First-principles data

Mn3Br7 (P-1) / r²SCAN+U+rVV10 / density: 4.41 g cm⁻³ / energy relative to competing phases: 68 meV per atom / DOS at EF: 0.19 per eV per atom